Formula  Symmetry  Case  Functional  Remark  Result
Ag2MgSnTe4  I-4  -  r2SCAN+rVV10  -  F$_{vib}$ including zero-point energy at 50 K 19 meV atom⁻¹; F$_{vib}$ including zero-point energy at 100 K 11 meV atom⁻¹; F$_{vib}$ including zero-point energy at 200 K -20 meV atom⁻¹; F$_{vib}$ including zero-point energy at 298 K -62 meV atom⁻¹; F$_{vib}$ including zero-point energy at 600 K -236 meV atom⁻¹; F$_{vib}$ including zero-point energy at 1000 K -526 meV atom⁻¹
SrCaAuBi  F$\bar{4}$3m, #216  -  r2SCAN and r2SCAN+rVV10  -  low-frequency dielectric constant 40.1
SrLa2O4  Fd-3m  at 600 K  DFT (r2SCAN)  -  cutoff frequency for 50% of the phonon heat transport 41 cm^-1; cutoff frequency for 90% of the phonon heat transport 105 cm^-1
Si$_{2}$BP  I$\bar{4}$2d, #122  hole transport  HSE06+SOC  -  largest ratio of power factor to scattering time at 300 K 14 ×10¹⁰ W/(m K² s); largest ratio of power factor to scattering time at 600 K 45 ×10¹⁰ W/(m K² s); largest ratio of power factor to scattering time at 900 K 83 ×10¹⁰ W/(m K² s)
U$_{2}$Co$_{3}$Ge  P6$_{3}$/mmc, #194  -  DFT (r2SCAN)  -  √⟨u_c²⟩ of U at 298 K 0.076 angstrom; √⟨u_⊥c²⟩ of U at 298 K 0.066 angstrom; √⟨u_c²⟩ of Co at 298 K 0.075 angstrom; √⟨u_⊥c²⟩ of Co at 298 K 0.074 angstrom; √⟨u_c²⟩ of Ge at 298 K 0.063 angstrom; √⟨u_⊥c²⟩ of Ge at 298 K 0.068 angstrom
Hf$_{5}$Ge$_{3}$  P6$_{3}$/mcm, #193  -  DFT (r2SCAN)  -  rms vibrational amplitude of hafnium along a single axis at T = 0 K 0.030 angstrom; rms vibrational amplitude of germanium along a single axis at T = 0 K 0.037 angstrom
ZnSnWO$_{6}$  P$\bar{3}$1c, #163  -  DFT (r2SCAN)  -  electron Fröhlich coupling constant 2.68; conduction-band polaron binding energy 197 meV; m*$_{pol}$ (electron) 2.4 mₑ; average LO phonon energy 70 meV
Na$_{2}$LiAlF$_{6}$  P2$_{1}$/c, #14  hole transport  HSE06+SOC  The holes are so heavy that they may hop rather than move in bands, which the calculation assumes  Seebeck coefficient at 900 K and a carrier concentration of 1e+18 cm⁻³ 951 uV/K; Seebeck coefficient at 900 K and a carrier concentration of 1e+19 cm⁻³ 753 uV/K; Seebeck coefficient at 900 K and a carrier concentration of 1e+20 cm⁻³ 555 uV/K; Seebeck coefficient at 900 K and a carrier concentration of 1e+21 cm⁻³ 357 uV/K
TiV$_{3}$O$_{8}$  P1, #1  at 300 K  r2SCAN+U  -  phononic part of the thermal conductivity 7.9 W/(m K); κ$_{L}$ (isotopically pure) 7.9 W/(m K); lattice thermal conductivity including grain-boundary scattering (100 nm grains) 5.4 W/(m K); lattice thermal diffusivity (D$_{lat}$) 3.0 mm²/s; isochoric heat capacity per unit volume 2.62 MJ/(m³ K); heat-capacity-weighted relative anharmonic linewidth (% of phonon frequency) 1.7
La$_{3}$YSc$_{4}$O$_{12}$  Pm, #6  -  DFT (r2SCAN)  signs depend on the cell's orientation  piezoelectric charge coefficient d11 -1.7 pC/N; piezoelectric charge coefficient d12 -0.1 pC/N; piezoelectric charge coefficient d13 1.2 pC/N; piezoelectric charge coefficient d15 -0.9 pC/N; piezoelectric charge coefficient d24 -2.9 pC/N; piezoelectric charge coefficient d26 -3.3 pC/N
K$_{3}$YV$_{2}$O$_{8}$  P$\bar{3}$m1, #164  hole transport  r2SCAN+SOC  -  Seebeck coefficient at 900 K and a carrier concentration of 1e+18 cm⁻³ 855 uV/K; Seebeck coefficient at 900 K and a carrier concentration of 1e+19 cm⁻³ 656 uV/K; Seebeck coefficient at 900 K and a carrier concentration of 1e+20 cm⁻³ 458 uV/K; Seebeck coefficient at 900 K and a carrier concentration of 1e+21 cm⁻³ 259 uV/K
SrIn$_{2}$As$_{2}$  P6$_{3}$/mmc, #194  at 300 K  r2SCAN+rVV10  -  third-order anharmonic force in classically sampled thermal configurations as a percent of the harmonic force 19; percentage share of four-phonon interactions in the scattering of heat-conducting phonons 7; percent of lattice heat conduction due to interband phonon tunneling 2
InBi  P4/nmm  electrons  r2SCAN+SOC  The undoped crystal's own electrons and holes change the coefficient by 10 μV/K or more up to 10²⁰ per cm³ at 300 K, up to 10²¹ at 600 K and up to 10²¹ at 900 K, and the second set's often at heavier doping and lower temperature too. Those values, of which some even have their sign reversed, hang on the overlap, and on giving electrons and holes the same relaxation time. r2SCAN can close a real gap. HSE06 gives these bands no gap  Seebeck coefficient at 900 K and a carrier concentration of 1e+18 cm⁻³ 37 uV/K; Seebeck coefficient at 900 K and a carrier concentration of 1e+19 cm⁻³ 36 uV/K; Seebeck coefficient at 900 K and a carrier concentration of 1e+20 cm⁻³ 26 uV/K; Seebeck coefficient at 900 K and a carrier concentration of 1e+21 cm⁻³ -63 uV/K
Zr$_{5}$Al$_{3}$C  P6$_{3}$/mcm, #193  Al 2p level, reference: aluminium, in space group 225  DFT (r2SCAN)  -  binding energy with respect to E$_{F}$ 71.16 eV; core-level ΔE$_{b}$ -1.54 eV; initial-state core-level shift -1.57 eV; final-state contribution to the core-level shift 0.02 eV
SrZnSbF  P4/nmm, #129  -  HSE06+SOC  -  intrinsic Seebeck coefficient at 300 K -207 uV/K; intrinsic Seebeck coefficient at 600 K -131 uV/K; intrinsic Seebeck coefficient at 900 K -84 uV/K
SrCa5Se6  C2/m  at 600 K  r2SCAN+rVV10  -  third-order anharmonic force in classically sampled thermal configurations as a percent of the harmonic force 26; percentage share of four-phonon interactions in the scattering of heat-conducting phonons 16
Ga2MoO6  P42/mnm  -  DFT (r2SCAN)  -  ω$_{LO}$,max 786 cm^-1
SrCr(AsO$_{4}$)$_{2}$  C2/m, #12  -  r2SCAN+U and HSE06  -  frequency ω of the strongest infrared-active mode 734 cm^-1; IR intensity of the most intense mode 2777 km/mol; IR intensity summed over all modes 11400 km/mol; ω$_{LO}$,max 934 cm^-1
BaGdFe$_{2}$O$_{5}$  Pmma, #51  -  r2SCAN+U  -  square root of the a-axis mean-square displacement of Fe at 298 K 0.071 angstrom; rms displacement u$_{rms}$ of Fe along [010] at T = 298 K 0.065 angstrom; √⟨u_c²⟩ of Fe at 298 K 0.068 angstrom; square root of the a-axis mean-square displacement of O at 298 K 0.087 angstrom; rms displacement u$_{rms}$ of O along [010] at T = 298 K 0.082 angstrom; √⟨u_c²⟩ of O at 298 K 0.101 angstrom
CaPbF$_{6}$  Fm$\bar{3}$m, #225  -  DFT (r2SCAN)  -  theoretical band gap E$_{g}$ 4.52 eV
monoclinic SrCrO$_{4}$  -  at 300 K  DFT (r2SCAN)  -  phononic part of the thermal conductivity 1.4 W/(m K); κ$_{L}$ (isotopically pure) 1.4 W/(m K); lattice thermal conductivity including grain-boundary scattering (100 nm grains) 1.3 W/(m K); lattice thermal diffusivity (D$_{lat}$) 0.67 mm²/s; isochoric heat capacity per unit volume 2.14 MJ/(m³ K); heat-capacity-weighted relative anharmonic linewidth (% of phonon frequency) 4.1
Ba$_{3}$SnP$_{3}$  P2$_{1}$/c, #14  -  r2SCAN+rVV10  -  square root of the a-axis mean-square displacement of Ba at 298 K 0.128 angstrom; rms displacement u$_{rms}$ of Ba along [010] at T = 298 K 0.125 angstrom; √⟨u_c²⟩ of Ba at 298 K 0.119 angstrom; square root of the a-axis mean-square displacement of Sn at 298 K 0.098 angstrom; rms displacement u$_{rms}$ of Sn along [010] at T = 298 K 0.093 angstrom; √⟨u_c²⟩ of Sn at 298 K 0.089 angstrom
Sr$_{2}$Bi$_{2}$O$_{2}$Se$_{3}$  C2/m, #12  n-type conduction  HSE06+SOC  -  Seebeck coefficient at 900 K and a carrier concentration of 1e+18 cm⁻³ -660 uV/K; Seebeck coefficient at 900 K and a carrier concentration of 1e+19 cm⁻³ -468 uV/K; Seebeck coefficient at 900 K and a carrier concentration of 1e+20 cm⁻³ -271 uV/K; Seebeck coefficient at 900 K and a carrier concentration of 1e+21 cm⁻³ -95 uV/K
Hf$_{7}$ZrO$_{16}$  P1, #1  at 600 K  DFT (r2SCAN)  -  κ$_{ph}$ ∥ a 4.8 W/(m K); lattice contribution to the b-axis thermal conductivity 4.8 W/(m K); c-axis lattice thermal conductivity 4.3 W/(m K)